Computed values

Pd2SiGeS8 [P-1] by RPA@r²SCAN -> energy of mixing from PdSiS4 and PdGeS4 in the C2/m structure -2.973 meV/atom